Calculated properties

With DFT-HSE06, we obtain for a Si dangling bond (backed by three C) with added H near the interface of SiO2 on the polar faces of 4H-SiC (0.8 Å into the 4H-SiC from interface 1, the Si face, (0001), of 4H-SiC against SiO2) (remark: one site in one model; a lower structure may be missing; this method missed its lab check) a binding energy (positive if bound) relative to interstitial H 7.0 Å into the 4H-SiC (Fermi level at the VBM of 4H-SiC) of 0.22 eV, a binding energy (positive if bound) relative to interstitial H 7.0 Å into the 4H-SiC (Fermi level at mid-gap of 4H-SiC) of 3.35 eV and a binding energy (positive if bound) relative to interstitial H 7.0 Å into the 4H-SiC (Fermi level at the CBM of 4H-SiC) of 2.31 eV.